{"compound": "WMoSe3Te", "space_group": "P3m1", "system": "-4.5% uniaxial strain along [1-100]", "method": "GW (G0W0 from LDA)", "remark": "doubtful", "calculated VBM–CBM gap [eV]": 0.73}
{"compound": "monoclinic Au2P3", "space_group": "C2/m", "method": "DFT-HSE06", "remark": "doubtful: the gap is so narrow that the bands may be crossed or inverted", "calculated VBM–CBM gap [eV]": 0.10}